Computed values

ωB97M-V/C-PCM//B3LYP-D4 predicts that Si–Ge bond oxidation in SiH(GeH3)2-GeH3 (SiGe cluster model) by aqueous H2SO5 (1 mol dm⁻³ preassociated etchant, 3 further water molecules treated explicitly, oxidation in one elementary step) (remark: this method missed its lab check; the change with temperature is unreliable; another saddle is lower in this method; ωB97M-V's barriers for Ge and SiGe are far above those from measured etch rates) has a log10 k (Eyring, per bond, k in s⁻¹, 80 °C, 1 M preassociated etchant) of -12.9 and a log10 k (Eyring, per bond, k in s⁻¹, 130 °C, 1 M preassociated etchant) of -10.9. HSE06 gives interstitial carbon near the interface between amorphous Al2O3 and the underlying amorphous InGaZn4O7 (3.5 Å into the amorphous InGaZn4O7 from interface 2, bonded to 3 O at charge +4, bonded to 1 In + 2 O at charge +2, Fermi level at the VBM of amorphous InGaZn4O7, against graphite) (remark: one site in one model; includes a wider rearrangement of the stack; not converged with the cell's size; not checked against measurements) an E^f (q = +4) of -6.53 eV. HSE06 gives the point defect Fe_i in diamond (carbon) (defect charge of +2) (remark: from a small supercell, whose images affect the defect strongly) a smallest eigenvalue of the on-site force-constant matrix of Fe of 55.9 eV/Å², an on-site force constant of Fe along the intermediate principal axis of 56.5 eV/Å² and an on-site spring constant k_max of iron in the direction of greatest stiffness of 56.5 eV/Å². LAK on r2SCAN geometries gives an O atom (bonded to 1 Ga and 3 Zn; 3.71 Å from the defect) at an O vacancy with one H 2.3 Å away (charge -1; as H on metal; the missing O was bonded to 1 Ga and 3 Zn; the metals nearest to the vacant site are Zn at 1.3 Å, Ga at 1.5 Å, Zn at 2.0 Å, Zn at 2.4 Å and Zn at 3.5 Å) in amorphous Ga-Zn oxide (Ga:Zn = 1:5) (remark: such values missed their lab check; a learned potential made the glass; metals trap two of the electrons, and in HSE06 such forms are almost never as stable as charge +1; the sign means little, as η is near 1) an oxygen-17 quadrupolar coupling C_Q of -1.99 MHz. r2SCAN with semicore states predicts that amorphous InGaZnO_x (In/Ga/Zn molar ratio 4/1/1) (defectless) (remark: such values missed their lab check; a learned potential made the glass) has a mean size of the quadrupole coupling C_Q of ⁶⁷Zn, highest of 7 quenched samples of 31.6 MHz, a 1σ spread of the average magnitude of the ⁶⁷Zn nuclear quadrupole coupling constant (C_Q) over 7 quenched structures of 4.2 MHz, a mean size of the quadrupole coupling C_Q of ⁷¹Ga, mean over 7 quenched samples of 17.2 MHz, an average magnitude of the ⁷¹Ga quadrupole coupling constant C_Q, minimum of 7 quenched samples of 14.9 MHz, an average magnitude of the ⁷¹Ga quadrupole coupling constant C_Q, maximum of 7 quenched samples of 19.3 MHz and a 1σ scatter of the mean quadrupole coupling constant magnitude C_Q of ⁷¹Ga over 7 quenched samples of 1.7 MHz. optB88-vdW//rev-vdW-DF2 predicts that the surface reaction between WCl5* and Si(CH3)3* giving WCl4* and SiCl(CH3)3* on tungsten (110) (remark: this method puts whole depositions too far uphill) has a surface reaction energy ΔE, each adsorbate in its own cell of 0.45 eV. DD-PBE0 gives an O vacancy holding one H in amorphous In-Ge oxide (In:Ge = 5:1) (E_F = E_C, 12 sampled sites capable of trapping electrons) (remark: a learned potential made the glass; not checked against measurements) a site fraction with stable q = +1 of 100 %. rev-vdW-DF2 predicts that the band of the symmetric C-H stretch of CH3 bonded to N (2 modes per cell) at the reacting site before the step (O)2Hf(NEtMe)2* + H2O → (O)2Hf(NEtMe)(OH)* + HNEtMe (earlier: Hf(NEtMe)4 binds at O-H and loses NEtMe as HNEtMe, then the grafted group loses NEtMe as HNEtMe to another O-H) on amorphous SiO2 with 4.1 OH per nm² (1.5 nm² cell) (remark: not checked against measurements; one small patch, and a learned potential made the glass) has a surface-normal component of the infrared intensity per cell of 130 km/mol.